formula, case, theory, remark, (0/-2) thermodynamic transition level below the conduction band edge [eV]
O interstitial in amorphous InGaZnO4, "at a site where it rests at charge 0 as a peroxide ion, with O bonded to In at 2.12 Å, In at 2.16 Å, and O bonded to In at 2.11 Å", r2SCAN meta-GGA, "a learned potential made the glass; not checked against measurements, and a related check on crystals missed; the RPA puts such levels lower in energy; one site in one model", 0.87